| Crystal | Space group | Method | E_form [eV/atom] |
|---|---|---|---|
| Pd3AgZn | C2/m | r²SCAN | -0.30 |
| CaMn2B6 | Immm | r²SCAN | -0.46 |
| Hf3Mo2Au | P4/mmm | r²SCAN | -0.24 |
| PmPuO4 | R-3m | r²SCAN | -3.47 |
| C14H10CuN6O4 | Cc | r2SCAN+rVV10 | -0.17 |
| Li3Sm2DyS6 | C2/m | r²SCAN | -2.09 |
| Sr2AcTaO6 | P21/c | r²SCAN | -3.33 |
| K2UAsS5 | Cmc21 | r2SCAN+rVV10 | -1.16 |
| ordered Ba3Sb1.5P0.5 | P21/c | r2SCAN+rVV10 | -1.23 |
| C38H30CuN4O4 | P-1 | r2SCAN+rVV10 | -0.05 |
| SrZn2Al2 | P4/mmm | r²SCAN | -0.29 |
| TaIr2 | C2/m | r²SCAN | -0.66 |